When LaUS₃ (Pnma, no. 62) is calculated with r2SCAN, the absolute value of the spin moment μ_S at the U site (SOC included) is 2.29 μB.
When Fr₂Gd₄Cu₄S₉ (C2/m, no. 12) is calculated with r2SCAN, the absolute value of the spin moment μ_S at the Gd site (SOC included) is 6.93 μB.
When CsAgPuTe₃ (Cmcm, no. 63) is calculated with r2SCAN+rVV10, the absolute value of the spin moment μ_S at the Pu site (SOC included) is 4.35 μB.
When Ta₄WCr (P4/mmm, no. 123) is calculated with r2SCAN, the absolute value of the spin moment μ_S at the Cr site (SOC included) is 0.82 μB.
We ran r2SCAN on CoNiIr₂ (Cm, no. 8) and found that its absolute value of the spin moment μ_S at the Co site (SOC included) is 1.90 μB, its absolute value of the spin moment μ_S at the Ni site (SOC included) is 0.44 μB and its absolute value of the spin moment μ_S at the Ir site (SOC included) is 0.16 μB.
When BaNiPaS₃ (Cmcm, no. 63) is calculated with r2SCAN, the absolute value of the spin moment μ_S at the Pa site (SOC included) is 0.63 μB.
We ran r2SCAN on Na₄HgPu₃S₈ (R3̄m, no. 166) and found that its absolute value of the spin moment μ_S at the Pu site (SOC included) is 4.32 μB and its net spin magnetic moment including spin–orbit interaction is 13.54 μB per formula unit.
When Hf₂V₃Mn (R3̄m, no. 166) is calculated with r2SCAN, the absolute value of the spin moment μ_S at the V site (SOC included) is 0.97 μB, the absolute value of the spin moment μ_S at the Mn site (SOC included) is 2.50 μB and the net spin magnetic moment including spin–orbit interaction is 1.49 μB per formula unit.
When K₂InUBr₆ (C2/m, no. 12) is calculated with r2SCAN+U, the absolute value of the spin moment μ_S at the U site (SOC included) is 2.68 μB and the net spin magnetic moment including spin–orbit interaction is 2.90 μB per formula unit.
When Sc₃ZrSn₂ (P4̄m2, no. 115) is calculated with r2SCAN, the absolute value of the spin moment μ_S at the Zr site (SOC included) is 0.58 μB.
We ran r2SCAN+U on Tl₂CuZnF₆ (I4/mmm, no. 139) and found that its absolute value of the spin moment μ_S at the Cu site (SOC included) is 0.79 μB.
We ran r2SCAN+rVV10 on Cm2AsSe (R-3m) and found that its magnitude of the Cm spin magnetic moment with spin-orbit coupling is 6.60 μB.
When BaCuNpSe3 (P21/m) is calculated with r2SCAN+rVV10, the absolute value of the spin moment μ_S at the Np site (SOC included) is 3.55 μB and the net spin magnetic moment including spin–orbit interaction is 3.88 μB per formula unit.
When Hf4Fe2Bi5 (P2/m) is calculated with r2SCAN+rVV10, the absolute value of the spin moment μ_S at the Fe site (SOC included) is 1.50 μB.
When CaPdIO₆ (P3̄1c, no. 163) is calculated with r2SCAN, the absolute value of the spin moment μ_S at the Pd site (SOC included) is 0.56 μB.
We ran r2SCAN on Ni₄Pt₃ (Immm, no. 71) and found that its absolute value of the spin moment μ_S at the Ni site (SOC included) is 0.90 μB, its absolute value of the spin moment μ_S at the Pt site (SOC included) is 0.39 μB and its net spin magnetic moment including spin–orbit interaction is 4.47 μB per formula unit.
When YMnPt₆ (P4/mmm, no. 123) is calculated with r2SCAN, the absolute value of the spin moment μ_S at the Mn site (SOC included) is 4.14 μB, the absolute value of the spin moment μ_S at the Pt site (SOC included) is 0.11 μB and the net spin magnetic moment including spin–orbit interaction is 4.74 μB per formula unit.
When PuVO5 (C2/c) is calculated with r2SCAN+U, the absolute value of the spin moment μ_S at the Pu site (SOC included) is 2.53 μB and the net spin magnetic moment including spin–orbit interaction is 2.85 μB per formula unit.
We ran r2SCAN on RaFe₂S₄ (I4/m, no. 87) and found that its absolute value of the spin moment μ_S at the Fe site (SOC included) is 3.17 μB.
When SrGaWO₅ (C2/c, no. 15) is calculated with r2SCAN+U, the absolute value of the spin moment μ_S at the W site (SOC included) is 0.44 μB.
When K₄CrPu₃S₈ (R3̄m, no. 166) is calculated with r2SCAN+rVV10, the absolute value of the spin moment μ_S at the Cr site (SOC included) is 3.10 μB, the absolute value of the spin moment μ_S at the Pu site (SOC included) is 4.51 μB and the net spin magnetic moment including spin–orbit interaction is 17.56 μB per formula unit.
We ran r2SCAN+rVV10 on UP₂S₆ (P4₂/m, no. 84) and found that its absolute value of the spin moment μ_S at the U site (SOC included) is 1.79 μB and its net spin magnetic moment including spin–orbit interaction is 1.87 μB per formula unit.
We ran r2SCAN+U on schafarzikite-type MnSb₂O₄ and found that its absolute value of the spin moment μ_S at the Mn site (SOC included) is 4.21 μB.
When BaNiUS₃ (Cmcm, no. 63) is calculated with r2SCAN, the absolute value of the spin moment μ_S at the Ni site (SOC included) is 0.28 μB, the absolute value of the spin moment μ_S at the U site (SOC included) is 1.90 μB and the net spin magnetic moment including spin–orbit interaction is 1.90 μB per formula unit.
When K2NaUSe4 (P2/m) is calculated with r2SCAN+rVV10, the absolute value of the spin moment μ_S at the U site (SOC included) is 1.20 μB.
When Ag₂MnTe₃ (C2/c, no. 15) is calculated with r2SCAN+rVV10, the absolute value of the spin moment μ_S at the Mn site (SOC included) is 3.96 μB, the absolute value of the spin moment μ_S at the Te site (SOC included) is 0.13 μB and the net spin magnetic moment including spin–orbit interaction is 3.54 μB per formula unit.
We ran r2SCAN+U on CsPuVI6 (P312) and found that its absolute value of the spin moment μ_S at the Pu site (SOC included) is 4.77 μB, its absolute value of the spin moment μ_S at the V site (SOC included) is 2.72 μB and its net spin magnetic moment including spin–orbit interaction is 7.86 μB per formula unit.
We ran r2SCAN on Ca2LaNi8Pt (R-3m) and found that its absolute value of the spin moment μ_S at the Ni site (SOC included) is 0.39 μB and its net spin magnetic moment including spin–orbit interaction is 2.45 μB per formula unit.
We ran r2SCAN on MnNi₆Pt₅ (Cmmm, no. 65) and found that its absolute value of the spin moment μ_S at the Mn site (SOC included) is 3.79 μB, its absolute value of the spin moment μ_S at the Ni site (SOC included) is 0.90 μB, its absolute value of the spin moment μ_S at the Pt site (SOC included) is 0.30 μB and its net spin magnetic moment including spin–orbit interaction is 10.29 μB per formula unit.
When MnFe₅Pt₆ (Cmmm, no. 65) is calculated with r2SCAN, the absolute value of the spin moment μ_S at the Mn site (SOC included) is 3.95 μB and the absolute value of the spin moment μ_S at the Fe site (SOC included) is 3.29 μB.
When K₂CrSnBr₆ (P2₁/c, no. 14) is calculated with r2SCAN+U+rVV10, the absolute value of the spin moment μ_S at the Cr site (SOC included) is 3.57 μB and the net spin magnetic moment including spin–orbit interaction is 4.00 μB per formula unit.
We ran r2SCAN+rVV10 on Cs₃TaCl₇ (P4/mbm, no. 127) and found that its absolute value of the spin moment μ_S at the Ta site (SOC included) is 0.51 μB and its net spin magnetic moment including spin–orbit interaction is 0.95 μB per formula unit.